DFT results

crystal & symmetry & case & measured & method & remark & result \\
\hline
titanium niobium carbide TiNbC$_{2}$ & R$\bar{3}$m & (11$\bar{2}$0) surface plane, 4.6 Å film & - & rSCAN & doubtful: it includes the strain energy of another functional's geometry & surface energy γ 3.72 J m⁻² \\
indium gallium nitride In$_{3}$GaN$_{4}$ & Pm & - & - & GGA-PBE & - & lattice parameter a 5.647 Å; b-axis lattice constant 3.477 Å; cell parameter along the c axis 6.053 Å \\
Hf-Re compound HfRe$_{2}$ & P6$_{3}$/mmc & (10$\bar{1}$0) surface plane, 9.0 Å film & - & MACE-MPA-0 (machine-learned potential) & - & surface energy γ 2.66 J m⁻² \\
SSeSn$_{3}$Te(11$\bar{2}$0) surface & P3m1, No. 156 & 8.5 Å film & - & HSE & - & theoretical band gap E$_{g}$ 1.26 eV \\
In$_{2}$AsSb & R3m & Se substitutional on As (Se$_{As}$) (site 1 of 2), 25% Se & - & PBE+D3(BJ) & - & theoretical ε(lowest unoccupied) − ε(highest occupied) 0.000 eV \\
YSc2Al3N6 & P2/m & - & - & PET-MAD-S 1.6 (machine-learned potential) & - & Debye temperature from elastic wave velocities 834.4 K \\
zinc-blende ZnS & F-43m & (110) surface, 3.8 Å film & bulk ZnS (sphalerite, F-43m): band gap 3.6 eV & r2SCAN+rVV10 & - & theoretical band gap E$_{g}$ 3.30 eV \\
hafnium titanium zirconium nitride HfTi$_{2}$Zr$_{3}$N$_{4}$ & Cm & - & - & LAK & doubtful: it includes the strain energy of another functional's geometry & alloy formation enthalpy from the Cm parent compounds Hf$_{3}$Zr$_{3}$N$_{4}$ and Ti$_{3}$Zr$_{3}$N$_{4}$ 18.18 meV/atom \\